Computed values

TASK predicts that an N vacancy with added H and F near the interface of Si3N4 on the polar faces of GaN (1.4 Å into the GaN from interface 1, the Ga face, (0001), of GaN against Si3N4) (remark: one site in one model; the same calculation in HSE06 missed its lab check) has a transition level above valence band of GaN (+3/+1) of 1.74 eV.

hybrid DFT (HSE06) predicts that a complex of one oxygen vacancy and 2 hydrogen atoms near the interface of Al₂SiO₅ on GaN(0001) (0.8 Å into the amorphous Al2SiO5 from interface 1, the Ga face, (0001), of GaN against Al2SiO5) (remark: one site in one model; the passivant doesn't stay bonded at the defect; its depth differs with its charge; this method missed its lab check) has a transition level above valence band of GaN (+4/+2) of 1.32 eV.

hybrid DFT (HSE06) gives F on N's site with added H near the interface of Al2O3 on GaN(0001) (6.2 Å into the GaN from interface 1, the Ga face, (0001), of GaN against Al2O3) (remark: one site in one model; this method missed its lab check) a transition level above valence band of GaN (+3/+1) of 1.34 eV.

DFT (r2SCAN) gives a Ga dangling bond with three N back-bonds where Ge replaces the Ga, near the SiO₂/GaN interface on the polar faces (0.6 Å into the GaN from interface 1, the Ga face, (0001), of GaN against SiO2) (remark: one site in one model; one charge is only metastable; the carrier is trapped on other atoms nearby; the same calculation in HSE06 missed its lab check) a transition level above valence band of GaN (0/-1) of 2.80 eV and a transition level above valence band of GaN (-1/-2) of 3.43 eV.

TASK predicts that an H interstitial defect near the HfO₂–GaN(0001) interface (0.1 Å into the GaN from interface 2, the N face, (000-1), of GaN against HfO2, bonded to 1 N at charge +1, bonded to 2 Hf at charge -1) (remark: one site in one model; one charge is only metastable; the H stays a proton, with its electrons on the stack's own atoms; the same calculation in HSE06 missed its lab check) has a transition level above valence band of GaN (+1/0) of 3.42 eV.

TASK gives Ga vacancy near the interface of coherently strained Al₀.₂₅Ga₀.₇₅N on GaN(0001) (4.2 Å into the Al0.25Ga0.75N from interface 1, the Ga face, (0001), of GaN against Al0.25Ga0.75N) (remark: one site in one model; a metastable level in HSE06; the defect moves or rebonds away from this site; the same calculation in HSE06 missed its lab check) a transition level above valence band of GaN (+3/+2) of 0.53 eV.

HISS predicts that Ga vacancy near the interface of coherently strained Al₀.₅Ga₀.₅N on GaN(0001) (6.2 Å into the GaN from interface 1, the Ga face, (0001), of GaN against Al0.5Ga0.5N, at a site bonded to 4 N) (remark: one site in one model; a metastable level in HSE06; a broken-symmetry spin state; the same calculation in HSE06 missed its lab check) has a transition level above valence band of GaN (+1/0) of 1.26 eV.